{"compound": "Li5MnI8", "space_group": "Cmmm", "method": "r²SCAN+U+rVV10", "mean atomic volume [Å³ per atom]": 29.4}